Simulation summary

Calculations on an O atom (bonded to 2 Ga and 1 Zn; 2.90 Å from the defect) at an O vacancy (charge 0; the missing O was bonded to 2 Ga and 1 Zn; nearest metals Ga at 1.4 Å, Ga at 1.6 Å, Zn at 1.7 Å, Ga at 3.1 Å and Ga at 3.5 Å) in amorphous indium gallium zinc oxide with an atomic ratio of In:Ga:Zn = 1:1:4 with r2SCAN meta-GGA (remark: not checked against measurements; a learned potential made the glass; with the core hole its sign may differ) yield an initial-state O 1s binding energy relative to the average for oxygen in the defect-free film of -0.04 eV and an O 1s binding energy shift without final-state effects, relative to the same atom in the absence of the defect of 0.01 eV.
Calculations on the substitutional-interstitial Ti-O pair (Ti on the Al site) in tetragonal CuAl₂ (I4/mcm, no. 140) (θ phase structure, 96-site supercell) with RPBE on rescaled r²SCAN geometries (remark: not checked against measurements; the interaction reaches far, so further shells and periodic images may matter; only an order of magnitude, with no vibrational entropy) yield a log₁₀ K_pair at 100 °C (dilute-limit equilibrium ratio of pair concentration to the product of isolated-solute concentrations, all per host atom) of 2.1 and a log₁₀ K_pair at 400 °C (dilute-limit equilibrium ratio of pair concentration to the product of isolated-solute concentrations, all per host atom) of 1.6.
With rev-vdW-DF2, we obtain for the reaction Sc(Me-amd)3(g) + 3/2 [AlH(CH3)2]2(g) → Al3Sc(s) + 3 CH3CHNCH3(g) + 3/2 C2H4(g) + 3 HCN(g) + 3 H2(g) + 3 CH4(g) (Me-amd: N,N'-dimethylacetamidinate) (remark: this method missed its lab check, putting depositions too far uphill) a reaction energy from total electronic energies of 8.60 eV, a ΔG at 200 °C with each gas at 1 bar of 0.97 eV, a ΔG at 300 °C with each gas at 1 bar of -0.45 eV and a ΔG at 400 °C with each gas at 1 bar of -1.85 eV.
With r²SCAN+rVV10, we obtain for tetragonal (P42/nmc) HfO2 with Al on 12.5% of the cation sites and compensating vacancies on 3.12% of the O sites (clamped to the polar phase's (001) plane at -2% biaxial strain, in its own lowest orientation, one quasi-random Hf28Al4O62 cell) (remark: the tetragonal cell is distorted, and is tetragonal only on average) an effective coordination number around Al of 4.2, an average bond length of Al of 1.798 angstrom, an effective coordination number around Hf of 6.5, an average bond length of Hf of 2.119 angstrom, an effective coordination number around O of 3.0 and an average bond length of O of 2.067 angstrom.
With RPBE-D3//r²SCAN+rVV10, we obtain for MeNH2 adsorbed on β-Si3N4(0001) with 6.0 NH2 and 6.0 NH per nm² (coverage 0.67 per nm², intact) (remark: not checked against measurements) a binding energy to the surface (negative if bound) of -0.36 eV.
With scalar-relativistic r²SCAN, we obtain for an isolated neutral H–W atom pair (lowest electronic state found) a ΔE from the lowest to the next-lowest electronic configuration found at R = 1.2 Å of 0.83 eV and a ΔE from the lowest to the next-lowest electronic configuration found at R = 1.3 Å of 0.93 eV.
Calculations on the exchange reaction GeCl₄(g) + SiH(CH₃)₃(g) → GeHCl₃(g) + SiCl(CH₃)₃(g) with transition-state theory with Eckart tunneling on r²SCAN-D4//ωB97X-D3(BJ) (remark: not checked against measurements) yield a log10 k at 100 °C (high-pressure limit, k in cm³ molecule⁻¹ s⁻¹) of -33.0, a log10 k at 200 °C (high-pressure limit, k in cm³ molecule⁻¹ s⁻¹) of -29.0, a log10 k at 300 °C (high-pressure limit, k in cm³ molecule⁻¹ s⁻¹) of -26.4 and a log10 k at 400 °C (high-pressure limit, k in cm³ molecule⁻¹ s⁻¹) of -24.6.
With RPBE, we obtain for a single Ru adatom on the Cu(100) surface alloy with 25 at.% Mg in the outermost layer (remark: not checked against measurements; the adatom is metastable, as it's lower once it enters or rearranges the surface; the added element's arrangement is assumed) a hopping diffusion barrier E_hop along the lowest-barrier direction of 0.772 eV and a barrier for replacement of a surface-layer atom by the adatom (exchange process) of 0.040 eV.
With r2SCAN meta-GGA, we obtain for a Ga atom (bonded to 5 O; 3.66 Å from the defect) at an O vacancy (charge 0; the missing O was bonded to 1 In and 3 Zn; nearest metals In at 1.4 Å, Zn at 1.7 Å, Zn at 2.1 Å, Zn at 2.4 Å and Ga at 3.7 Å) in a-InGaZnO₄ cooled at a rate of 270 × 10¹² K/s (remark: not checked against measurements; a learned potential made the glass; with the core hole its sign may differ) an initial-state Ga 1s binding energy relative to the average for gallium in the defect-free film of -0.15 eV and a Ga 1s binding energy shift without final-state effects, relative to the same atom in the absence of the defect of 0.14 eV.
Calculations on Si-site Al paired with O-site N in alpha-quartz SiO₂ (P3₂21, no. 154) (charge 0, spin 1, about C1 symmetry, nucleus: N with 1 Si at 1.77 Å and 1 Al at 1.93 Å, part of the defect and with the most spin) with r²SCAN on HSE06 geometries yield a quadrupolar coupling constant C_Q for nitrogen-14 of -5.15 MHz and an atomic spin population (Voronoi partitioning) of 1.758 electrons.
Calculations on Zr-site Sn in baddeleyite (ZrO₂) (charge +1, spin 1/2, about C1 symmetry, nucleus: O with 3 Zr at 2.05 to 2.22 Å, 2.65 Å from the atom with the most spin) with HSE06 hybrid DFT yield a Fermi contact hyperfine coupling a_iso of ¹⁷O of -14.1 MHz, an electron–nuclear dipolar coupling constant T for ¹⁷O (A∥ = A_iso + 2T) of -14.1 MHz, an electric quadrupole interaction constant eQV_zz/h of O-17 of -1.85 MHz, an EFG asymmetry parameter η of 0.70, an atomic spin population (Voronoi partitioning) of 0.082 electrons and an atomic s spin population ρ_s (PAW sphere) of 0.002 electrons.
Calculations on an isolated neutral B–Ne atom pair (lowest electronic state found) with scalar-relativistic r²SCAN yield a ΔE from the lowest to the next-lowest electronic configuration found at R = 0.6 Å of 0.34 eV, a ΔE from the lowest to the next-lowest electronic configuration found at R = 0.7 Å of 0.13 eV, a ΔE from the lowest to the next-lowest electronic configuration found at R = 0.8 Å of 0.77 eV, a ΔE from the lowest to the next-lowest electronic configuration found at R = 2 Å of 0.95 eV, a ΔE from the lowest to the next-lowest electronic configuration found at R = 2.2 Å of 0.57 eV and a ΔE from the lowest to the next-lowest electronic configuration found at R = 2.4 Å of 0.33 eV.
Calculations on an unsupported (110) film with a thickness of 0.23 nm, made of cubic Nb (Im-3m, no. 229) (1 atomic layer, 300 K, current along [001]) with r2SCAN meta-GGA (remark: not checked against measurements) yield a width-normalised Sharvin conductance G_Sh/W of 7.94 G₀/nm, a G_ballistic/A of 2.62 ×10¹⁵ S/m², a per-area ballistic conductance ratio (G/A)/(G/A)_bulk of 1.37 and an electrical conductivity normalized to the bulk value for the same constant relaxation time of 1.56.
Calculations on the electron-attachment-induced fragmentation of vapor-phase RhCl₂(OH) into RhCl(OH)⁻ and neutral Cl with B2GP-PLYP-D3(BJ)//ωB97X-D3(BJ) (remark: not checked against measurements; a ground state's spin is unsure) yield a thermochemical threshold at 0 K of -0.23 eV.
Calculations on gaseous Co(NHSi(NH2)3)Cp with r²SCAN-D4//ωB97X-D3(BJ) (remark: a ground state's spin is unsure) yield an energy of the doublet relative to the quartet of -27.9 kJ/mol.
With ωB97M-V//r²SCAN+rVV10, we obtain for the reaction Hf* + 4 F* + 3 SiBr4(g) → HfFBr3(g) + 3 SiFBr3(g) at the added Hf atom (originally bonded to 6 F) on (100) HfF₄ with one additional HfF₄ unit (1.52 nm² cell) (remark: r2SCAN+rVV10 missed its lab check on which materials etch) a net reaction energy per atom removed of 1.13 eV.
Calculations on a surface Ru atom (bonded to 9 Ru, and to N of the adsorbate; 1.2 Å below the adsorbate-free surface's top heavy atom) beside adsorbed atomic N on Ru(0001), with a quarter layer of O in hcp hollows (2×2) (coverage 0.99 per nm²) with r²SCAN ΔSCF on r²SCAN+rVV10 geometries yield a Ru 3d5/2 core-level binding energy relative to E_F (calibrated against one experimental peak) of 279.92 eV, a Ru 3d5/2 binding energy shift relative to the substrate peak of -0.08 eV, a ΔBE_initial(Ru 3d5/2) vs. substrate peak of -0.05 eV and a final-state relaxation term in BE(Ru 3d5/2) − BE(substrate Ru 3d5/2) of -0.03 eV.
Calculations on O-site C paired with Ga-site Mg in β-Ga₂O₃ (charge +2, at a 6-fold site of Ga and a 3-fold site of O, C1 symmetry, atom: the defect's C, with 2 O and 1 Ga as neighbours) with r2SCAN meta-GGA yield a largest eigenvalue of the on-site force-constant matrix (all other atoms held fixed) of 38.4 eV/Å², a second-largest eigenvalue of the single-atom Hessian (all other atoms frozen) of 29.5 eV/Å² and an on-site force constant along the softest direction (all other atoms fixed) of 10.4 eV/Å².
Calculations on As in place of one Rh atom in the top plane of the Rh(100) surface with BEEF-vdW on rescaled rev-vdW-DF2 geometries (remark: the same calculation in rev-vdW-DF2 missed its lab check on pure metals) yield a ΔE for host + AsH₃(g) → host with As in place of one Rh + 3/2 H₂(g) + Rh(s) of -2.23 eV and an impurity segregation energy, E(this site) − E(same site type 3.7 Å deep) of -1.47 eV.
Calculations on Ca-substituted anatase TiO₂ with 1 Ca on the Ti sublattice and 1 vacancy on the O sublattice per 16 f.u. (lowest arrangement found, stress-free, space group Pm) with r²SCAN+rVV10 (remark: not checked against measurements) yield a shortest unit-cell edge of 3.777 angstrom, a median of the lattice constants a, b and c of 3.789 angstrom, a lattice constant along the longest crystallographic axis of 9.792 angstrom, a V/Z of 35.03 Å^3 and a largest atomic shift from an ideal position of 0.59 angstrom.
With DLPNO-CCSD(T)/CBS//B3LYP-D4 plus ωB97M-V/SMD solvation, we obtain for the reaction of Si(NH₂)₂(OH)-NH₂ (SiN cluster model) with liquid water to break the Si-N bond (3 further explicit waters, in pure water, an alternative to the lowest path found, associative path) (remark: this method missed its lab check; ωB97M-V's Si-N barriers are far below those from measured etch rates) an overall free-energy barrier ΔG‡ (25 °C, largest climb from the reactants or any earlier minimum) of 70.8 kJ/mol.
Calculations on the band of the bend of SiH bonded to two Cl and Si (the lower in wavenumber of 2 such; one mode per cell) at the reacting site after the step SiH2Cl2(g) → SiHCl2* + H* (at the two atoms of one dimer (bare Si and bare Si)) on clean Si0.25Ge0.75(001)-2×1 (2.5 nm² cell) with r²SCAN+rVV10 (remark: not checked against measurements; this method's intensities are noisy on Si and Ge, and weak ones by twofold or more; the product may have lower forms) yield an infrared intensity I_⊥ (per cell, field perpendicular to the surface plane) of 68 km/mol.
Calculations on cubic zinc-blende (F-43m) Ga₀.₇₅Sc₀.₂₅N with 12.5% O on the anion sublattice and compensating cation vacancies on 4.17% of cation sites (stress-free, one quasi-random Ga34Sc12N42O6 cell) with r²SCAN+rVV10 yield an effective coordination number around Ga of 4.0, an average bond length of Ga of 1.949 angstrom, an effective coordination number around Sc of 4.0, an average bond length of Sc of 2.054 angstrom, an effective coordination number around N of 3.9 and an average bond length of N of 1.974 angstrom.
Calculations on the gas-phase reaction MoO2Cl2(C2H4) → MoO2Cl2 + C2H4 with CCSD(T)//PBE0-D3(BJ) (remark: a ligand is only loosely held) yield a bond dissociation enthalpy, ΔH_298 of 10.8 kJ/mol.